scandium silver nitride Sc₃AgN (I4/mcm), (001)-oriented surface by r2SCAN -> surface energy 1.42 J/m²
BaRh$_{2}$Sn$_{2}$ (I4/mmm), (0 0 1) slab by PBEsol -> surface energy 0.76 J/m²
Ru$_{2}$Ir (Cmcm), (0 2 1) slab by r2SCAN -> surface energy 3.18 J/m²
AgBiPtS2 (Cmc21), (111) surface by r2SCAN -> surface energy 0.42 J/m²
spinel cobalt orthogermanate, (3 1 1) slab by r2SCAN -> surface energy 1.38 J/m²
ditantalum boride (I4/mcm), (1 0 3) slab by r2SCAN -> surface energy 3.30 J/m²
Sr$_{2}$PdSn$_{6}$ (Cmce), (1 0 1) slab by r2SCAN -> surface energy 0.71 J/m²
Ag2MgGeSe4 (I-4), (110) surface by r2SCAN+rVV10 -> surface energy 0.61 J/m²
YAlC (Cmcm), (1 1 0) slab by r2SCAN+D4 -> surface energy 1.52 J/m²
Ni3Pt4 (R3), (11-20) surface by PBEsol -> surface energy 2.24 J/m²
Dy-Pt-In compound DyPt₄In₄ (P6₃/mmc), (101̄0)-oriented surface by r2SCAN -> surface energy 1.20 J/m²
Zr$_{24}$P$_{8}$H (P2), (2 0 -1) slab by r2SCAN+rVV10 -> surface energy 2.13 J/m²